DFT results

Formula, Symmetry, Case, measured, Theory, Remark, Result
half-Heusler BiNiSc, -, -, -, WC, -, theoretical direct band gap 0.960 eV
Ni2Bi2K2O7, P-3m1, -, -, PBE+U, -, maximum spin magnetic moment on a single atom 2.050 μ_B
MnFeSSe, R3m, +1.2% isotropic strain within the (10-10) plane, -, MACE-MPA-0 (machine-learned potential), -, atomic volume 17.7 Å^3/atom
Lu2Si2O7, C2/m, uniaxially strained by +2.4% along [100], -, PBEsol, -, static dielectric constant ε0 9.1
Cs2TaNbO6, P4/mmm, -, -, PBE, -, atomic volume 14.2 Å^3/atom
TlLa3C, Pm-3m, -, -, PBE, -, bulk modulus K 56 GPa
MoNbTi2N4, P3m1, +1% axial strain along [1-100] at fixed cross-section, -, PBE, -, average nearest-neighbor distance 2.157 Å; minimum first-shell distance around Mo 2.154 Å; largest Mo–ligand distance in the first coordination shell 2.173 Å
NiPS3, C2/m, "+1% biaxial strain parallel to (001), zero out-of-plane strain", -, r2SCAN+rVV10, doubtful, electron band mass 1.81 m_0
Sn4AgFe6, R-3m, -, -, PBEsol, -, electronic density of states near the Fermi level (within about 0.4 eV) 0.685 states/eV per atom; spin polarization near EF -33.52 %; maximum spin magnetic moment on a single atom 2.140 μ_B
trigonal Se, P3121, "+2% uniaxial strain along [11-20], other dimensions held", "unstrained Se (trigonal, P3121): hole mass = 1.4 m_e (density-of-states)", PBE+D3+SOC, doubtful: it relaxed to a cell whose proportions differ from the given one's by over 8%, "mh* (harmonic average over directions) 0.185 m_0; strain energy Es 1.309 meV per atom; σ (uniaxial, tension positive) 0.772 GPa"
WC-type NbN, -, -0.8% isotropic strain within the (10-10) plane, -, PBE, -, "electronic density of states near the Fermi level (within about 0.2 eV) 0.117 states/eV per atom; strain energy Es 3.221 meV per atom; average in-plane normal stress (+ tensile, − compressive) -5.800 GPa"
ZrSSe, -, nanosheet, -, rSCAN, -, theoretical energy gap 1.15 eV